First-principles data

compound  symmetry  case  functional  remark  substitution energy [eV]
zinc-blende aluminum nitride  -  Pd-for-Al substitution, site fraction 1/27  PET-OMat-S (machine-learned potential)  -  7.09
ZrNiGe half-Heusler  -  P-for-Ge substitution, site fraction 1/8  r²SCAN  -  -0.21
Bi3Se3O  P6_3/m  Cl-for-O substitution, site fraction 1/4  HSE  doubtful  1.31
Ga3AlAs3Sb  R3m  Se substituting for As (site 2 of 3), 1 in 12  LDA  doubtful  0.15
Y7Ga3N2  P2/m  Cd-for-Ga substitution (16-fold site), site fraction 1/6  r²SCAN  -  0.56
Mg7Sb  P-6m2  Cd substituting for Mg (site 2 of 3), 1 in 42  mBEEF  doubtful: it includes the strain energy of another functional's geometry  -0.23
ZrGaSe  P4/nmm  S substituting for Se, 1 in 8  GGA-PBEsol  -  -0.40
GeSi7  I-42m  P substituting for Si (site 2 of 3), 1 in 28  r²SCAN  -  0.29